Calculated properties

| Crystal | Space group | System | Theory | Remark | Strain along the (001) plane normal [%] |
|---|---|---|---|---|---|
| FeGa2Te4 | P-42m | ε_biax = +2% in the (001) plane | PBE | - | -1.999 |
| CoCuAl2 | Cmme | ε_biax = -1.5% in the (001) plane | PBE | doubtful | 0.734 |
| CuAl2-type Zr2Ni | - | ε_biax = +3% in the (001) plane | PBE | - | -3.043 |
| MgZnO2 | P4/mmm | ε_biax = +0.75% in the (001) plane | PBEsol | - | -0.638 |
| Ru2PtNi | P4mm | ε_biax = +1.2% in the (001) plane | PBE | - | -1.294 |
| Rb2Ca2AsSb | P4mm | +1.5% biaxial strain in the (001) plane | PBEsol | - | -1.311 |
| CaPd2P2 | I4/mmm | ε_biax = +1% in the (001) plane | PBEsol | - | -0.922 |
| Mg2ZnO3 | I4/mmm | ε_biax = +0.8% in the (001) plane | PBEsol | - | -0.614 |